Computed values

compound; symmetry; system; functional; result
GePdS3; #12; conduction electrons; r²SCAN + spin-orbit coupling; "Seebeck coefficient at 900 K (doping 1e+18 per cm³) -688 μV/K; Seebeck coefficient at 900 K (doping 1e+19 per cm³) -493 μV/K; Seebeck coefficient at 900 K (doping 1e+20 per cm³) -301 μV/K; Seebeck coefficient at 900 K (doping 1e+21 per cm³) -140 μV/K"
GaNiSn; #216; -; PBEsol + spin-orbit coupling; "plasma energy 7.1 eV; root mean square Fermi speed 1.00 ×10⁶ m/s; states of both spins at Fermi level 0.33 per eV per atom; electron phonon coupling lambda 0.34; transport electron phonon coupling 0.33; phonon energy below which half of the transport coupling lies 16 meV"
Ca3LaNP2; #71; conduction electrons; HSE06 + spin-orbit coupling; "highest power factor over relaxation time (300 K) 4.1 ×10¹⁰ W/(m K² s); highest power factor over relaxation time (600 K) 14 ×10¹⁰ W/(m K² s); highest power factor over relaxation time (900 K) 28 ×10¹⁰ W/(m K² s)"
BaCu2ZrS4; I222; -; r²SCAN; "strongest infrared line 345 cm-1; strongest infrared line's intensity 590 km/mol; total infrared intensity 2185 km/mol; highest polar longitudinal frequency 388 cm-1"